Computed values

With DFT-r2SCAN, we obtain for Co3Si (space group P63/mmc) a net moment of 0.99 μB/atom. With r²SCAN+rVV10, we obtain for Zr₃S (001) (space group P4₂/n, no. 86) a surface energy of 1.90 J/m2. With DFT-PBEsol, we obtain for SnV₄O₁₂ (space group C2/c, no. 15) a volume of 12.0 Å³/atom. Calculations on Fe2Zn5 (space group R-3m) with DFT-r2SCAN yield an energy of formation of 0.06 eV/atom.